DFT results

Crystal, Symmetry, Case, Theory, Remark, Result
wurtzite GaN, P63mc, "Fe on Ga's site next to Li on Ga's site, charge -2, Cs symmetry, local vibrational mode: the 6th highest of 9, mainly a stretch of N-Li, in a phonon gap", r²SCAN, -, mode kinetic energy fraction on the defect Li 0.45; normalized kinetic energy distribution (KED) weight in the mode for a neighboring N atom 2.05 Å away from the defect's Li 0.42; fraction of the mode's kinetic energy on a nearby Fe atom 0.02; angle between the c axis and the displacement of the defect Li atom 57 degrees
protolytic equilibrium [Mg(C₆H₄O₂)(H₂O)₄] ⇌ H⁺ + [Mg(C₆H₄O₂)(OH)(H₂O)₂]⁻ + H₂O in aqueous medium, -, "ligand, in any protonation state: catecholate", PBE0-D3(BJ)/SMD//B3LYP-D4 with 12 explicit outer waters, the same calculation in ωB97M-V/SMD missed its lab check; the method's mean absolute error on like measurements is 2.2 log units, "dissociation constant (pKa, 25 °C) 10.7"